DFT results

crystal & symmetry & system & functional & formation energy before geometry optimization [eV] & change in net magnetisation [μB] \\
\hline
GdTaO$_{4}$ (gadolinium tantalate) & P2/c & Vac$_\text{O}^{×}$, 4g position, fractional coordinates 0.27, 0.44, 0.99, O-rich chemical potential & r2SCAN & 6.42 & 0.0 \\